DFT results

* RbTlGe2Te3 [P213], no spin: r2SCAN+rVV10 volume 34.7 Å³/atom
* Zn2AsN3 [Cmc21]: r2SCAN volume 11.5 Å³/atom
* Be2AlO2N [R3m]: r2SCAN volume 7.4 Å³/atom
* spinel V3O4: r2SCAN volume 10.7 Å³/atom
* V2FeIr [Pmmm]: r2SCAN volume 13.2 Å³/atom
* BaB8 [Im-3m]: r2SCAN volume 11.3 Å³/atom
* Y2MnNi2Si5 [Ibam]: r2SCAN volume 15.0 Å³/atom
* Sc2Ir5AlB2 [P4/mbm]: r2SCAN volume 13.2 Å³/atom
* YScMnNiIr [I4/mmm]: r2SCAN volume 18.8 Å³/atom
* TiSi3 [P21/c]: r2SCAN volume 15.9 Å³/atom
* GaNbSbO5 [P-3m1]: r2SCAN+rVV10 volume 14.9 Å³/atom
* NiAuTe [P21/m]: r2SCAN+rVV10 volume 19.8 Å³/atom
* In3N [P3m1]: r2SCAN volume 21.4 Å³/atom
* BiSi2O4 [P-1]: r2SCAN+rVV10 volume 17.7 Å³/atom
* Be6SiC4 [P-4m2]: r2SCAN volume 7.4 Å³/atom
* GeSbBr8 [P-1]: r2SCAN+rVV10 volume 34.1 Å³/atom
* Rh7IrAl8 [P4/mmm]: r2SCAN volume 13.2 Å³/atom
* Ge2S4F [C2221]: r2SCAN+rVV10 volume 22.1 Å³/atom
* BaTi2Se5 [P-1]: r2SCAN volume 28.4 Å³/atom
* Sr8Ni4O15 [C2/m]: r2SCAN volume 13.1 Å³/atom
* BaW2O7 [C2/c]: r2SCAN volume 14.5 Å³/atom
* Ga2MoO6 [P2/c]: r2SCAN+rVV10 volume 11.1 Å³/atom
* Sr3SnOSe4 [Immm]: r2SCAN volume 25.9 Å³/atom
* MgTa [Pm-3m]: r2SCAN volume 18.3 Å³/atom
* NaCrP2S6 [Fdd2]: r2SCAN volume 23.6 Å³/atom
* NbMo2N3 [Pmn21]: r2SCAN volume 10.3 Å³/atom
* La2FeTiSiN3 [P4/nmm], no spin: r2SCAN volume 15.5 Å³/atom
* Na2YBe2Ni7Al12O36 [Pm]: r2SCAN volume 9.2 Å³/atom
* Ti2Ag [P-3m1]: r2SCAN volume 17.3 Å³/atom
* Li8Mn3Ge4O15 [P1]: r2SCAN+U volume 11.2 Å³/atom
* MnNb6O4 [P4/mmm]: r2SCAN volume 13.4 Å³/atom
* Bi2PdHfO6 [P1]: r2SCAN+rVV10 volume 14.5 Å³/atom